Computed values

r2SCAN+rVV10 gives one H2 molecule in F-doped silicon oxide (SiOF) with 7 at.% F (amorphous Si$_{36}$F$_{8}$O$_{68}$ model) (static geometry at the minimum-energy site of one simulation cell, centre 2.77 Å from the closest atom of the guest-free glass, closest contact H···F = 2.61 Å) (remark: the glass is a bond-switching model) a largest harmonic wavenumber of the guest species with the host immobilized of 4370 1/cm, a 2nd highest guest harmonic frequency in the frozen-host approximation of 300 1/cm, a 3rd highest guest harmonic frequency in the frozen-host approximation of 250 1/cm, a rigid-host harmonic frequency ω of guest mode 4 (in descending order of frequency) of 220 1/cm, a rigid-host harmonic frequency ω of guest mode 5 (in descending order of frequency) of 180 1/cm and a rigid-host harmonic frequency ω of guest mode 6 (in descending order of frequency) of 160 1/cm.
r2SCAN with HSE06 band edges gives O on S's site in zinc-blende CdS (space group F-43m) (with the pure elements as reservoirs) (remark: not checked against measurements) an energy of defect formation with the Fermi level at the gap centre of -0.31 eV and a thermodynamically stable charge state at E$_{F}$ = E$_{VBM}$ + E$_{g}$/2 of 0.00 e.
ωB97M(2)//PBE0-D3(BJ) predicts that the gas-phase reaction ScEt3 → ScEt2 + Et (remark: not checked against measurements) has an enthalpy of bond dissociation at 298 K of 284.6 kJ mol⁻¹.
transition-state theory on optB88-vdW//r2SCAN+rVV10 predicts that the reaction O-[C3H9Si]* + HfCl4 → O-HfCl3* + [C3H9Si]Cl at a full inhibitor layer of (dimethylamino)trimethylsilane (bound by SiMe3(NMe2) + H* → SiC3H9* + C2H7N; 2.7 per nm²), less one molecule per cell, on amorphous Al2O3 with 7.2 OH per nm² (1.11 nm² cell, gas at 10 Pa) (remark: not checked against measurements; one patch of a glass that a learned potential made; the slab has a lower form; with estimated vibrations) has a log10 of the rate constant from the adsorbed state in s⁻¹ at 250 °C of -4.2.
rev-vdW-DF2 gives H diffusion into the Sc-terminated ScSi(010) surface (axes c < a < b, 1.7 H atoms/nm², from its most stable site up to 2.15 Å deep to that 2.15 to 4.3 Å deep) (remark: not checked against measurements; run without spin, though it may be magnetic) an overall electronic energy barrier (w/o ZPVE) of 0.28 eV, a ΔE$_{ZPE}$ (transition state minus initial state) of -0.02 eV and a ν$_{0}$(300 °C) of 8.9e+12 s⁻¹.
RPBE at r2SCAN's lattice gives P$_\text{C}$ in 4H-CSi (4H polytype, charge state +1, C_3v symmetry) an average distance between the defect P atom and 4 neighboring Si atoms of 2.148 angstrom.
r2SCAN+rVV10 predicts that the band of the antisymmetric deformation of SiH3 bonded to Si (mixed with the scissor of SiH2 bonded to two Si; 3 modes per cell) at the reacting site after the step Si2H6(g) → Si2H5* + H* (at the two atoms of one dimer (bare Si and bare Si)) on clean Si0.25Ge0.75(001)-2×1 (2.5 nm² cell) (remark: the product may have lower forms) has a minimum harmonic wavenumber among the band's modes of 897 1/cm and a position of the band's highest-lying mode in the harmonic approximation of 922 1/cm.
r2SCAN+rVV10 gives Si2H6 adsorbed on hydroxylated monoclinic HfO2(-111), with 2.3 terminal OH and 2.3 bridging OH per nm² (coverage 0.76 per nm², intact) an adsorption-induced vacuum level shift of 0.26 eV.